First-principles data

* third transition state in the aqueous cleavage of the B-N bond of B(NH2)(OH)-NHB(NH2)2 (a cluster model of boron nitride) by water (helped by H3PO4), 3 further explicit waters, etchant at 1 mol/L, associative path; at this point: H transfer: ωB97M-V/SMD//B3LYP-D4 Wiberg bond index of the B–N bond to the leaving group 0.70, IAO charge on the central B atom 0.85 e, intrinsic atomic orbital (IAO) charge of the departing nitrogen -0.81 e